Calculated properties

| Compound | Symmetry | Functional | ε2^inter(0.5 eV) | ε2^inter(0.75 eV) | ε2^inter(1 eV) | ε2^inter(1.25 eV) | ε2^inter(1.5 eV) | ε2^inter(2 eV) |
|---|---|---|---|---|---|---|---|---|
| tetragonal Sr2Cu4AuAs3 | P-4m2, tetragonal | DFT (r2SCAN) | 15 | 18 | 16 | 19 | 17 | 16 |